Computed values

PBE+D4 predicts that an ultrathin sheet of Sb2S3 (-1.6% uniaxial strain along a shortest lattice vector) has an energy difference ΔE with respect to the unstrained lattice of 1.613 meV per atom and an in-plane uniaxial stress (+ tensile, − compressive) of -1.257 N/m.
MACE-MPA-0 (machine-learned potential) gives an ultrathin sheet of GeBiSbS4 (+1% biaxial strain in its plane) an energy difference ΔE with respect to the unstrained lattice of 1.269 meV per atom and an average in-plane stress σ2D (+ tensile, − compressive) of 1.029 N/m.
GFN1-xTB (tight binding) predicts that WMoSe4 (space group #51) (+2% biaxial strain in the (100) plane) has an energy difference ΔE with respect to the unstrained lattice of 8.297 meV per atom and a mean in-plane stress σ∥ (positive = tensile) of 3.314 GPa.
PBEsol gives Pb3ZrTi2O9 (space group Pmm2) (+0.5% biaxial strain in the (001) plane) an energy difference ΔE with respect to the unstrained lattice of 0.351 meV per atom and a mean in-plane stress σ∥ (positive = tensile) of 0.835 GPa.